{"formula": "NaLiCl2(110) slab", "sg": "P4/mmm, no. 123", "case": "slab thickness = 8.1 Å", "xc": "DFT (PBEsol)", "mean nearest-neighbor separation [Å]": 2.585, "film thickness (nucleus to nucleus) [Å]": 5.641, "shortest interatomic contact [Å]": 2.432}
{"formula": "ZrMoS4", "sg": "P-6m2, no. 187", "case": "neutral Mo on the Zr site (MoZr), supercell of 54 atoms", "xc": "DFT-LDA", "DOS within ~0.4 eV of EF [states/eV per atom]": 0.256}
{"formula": "fcc Pd(110) slab", "case": "slab thickness = 13.9 Å", "xc": "DFT (PBE)", "mean nearest-neighbor separation [Å]": 2.744, "film thickness (nucleus to nucleus) [Å]": 12.38, "shortest interatomic contact [Å]": 2.715}
{"formula": "InSb3Se4Te2", "case": "atomically thin sheet", "xc": "DFT (PBEsol)", "remark": "doubtful", "VBM depth below vacuum [eV]": 5.38}
{"formula": "HfTaTe4", "sg": "P-3m1, no. 164", "case": "Ti at the Hf position (TiHf), sublattice concentration 1/4", "xc": "r2SCAN+D3(BJ)", "substitutional energy [eV]": 0.38}
{"formula": "YScN2", "sg": "P4/mmm", "case": "(110) surface, 4.7 Å film", "xc": "DFT (PBEsol)", "surface energy γ [J m-2]": 1.05}
{"formula": "Al2AsN", "sg": "Cm", "case": "(010) surface, 8.9 Å film", "xc": "DFT-LDA", "remark": "doubtful: it includes the strain energy of another functional's geometry", "surface energy γ [J m-2]": 0.59}
{"formula": "In5GaSe6", "sg": "Cm, no. 8", "case": "atomically thin sheet, 2-layer", "xc": "PBE+D3(BJ)", "calculated E_gap [eV]": 1.09}
{"formula": "TiNiSi2(100) slab", "sg": "Pmn21, no. 31", "case": "slab thickness = 7.6 Å", "xc": "DFT-LDA", "DOS within ~0.2 eV of EF [states/eV per atom]": 0.455}
{"formula": "Ba2CaHfZr2O9", "sg": "Amm2, no. 38", "xc": "DFT (PBEsol)", "V/N [Å³ per atom]": 14.3}
{"formula": "PbSnSSe(11-20) slab", "sg": "R3m, no. 160", "case": "slab thickness = 6.3 Å", "xc": "vdW-DF-cx", "electron affinity χ [eV]": 4.03}
{"formula": "SnGeSi6", "sg": "Cm", "xc": "r2SCANh", "calculated E_gap [eV]": 1.01}
{"formula": "GaAlAsSb(11-20) slab", "sg": "R3m, no. 160", "case": "slab thickness = 12.6 Å", "xc": "SevenNet-0 (machine-learned potential)", "surface energy γ [J m-2]": 0.43}
{"formula": "NaAg2", "sg": "Fd-3m, no. 227", "case": "neutral H interstitial (H_i), sodium-rich, 24 atoms/cell", "xc": "DFT-LDA", "remark": "doubtful: it includes the strain energy of another functional's geometry", "defect formation enthalpy ΔHf [eV]": 0.18}
{"formula": "HgCdS2", "sg": "Cm, no. 8", "case": "neutral Hg vacancy (VHg) (site 2 of 3), pure-element reservoirs, 36-atom supercell", "xc": "PET-OMat-S (machine-learned potential)", "defect formation enthalpy ΔHf [eV]": 2.39}
{"formula": "CrMo3C2N2(11-20) slab", "sg": "P-6m2, no. 187", "case": "slab thickness = 7.1 Å", "xc": "r2SCAN meta-GGA", "remark": "doubtful", "DOS within ~0.2 eV of EF [states/eV per atom]": 0.550}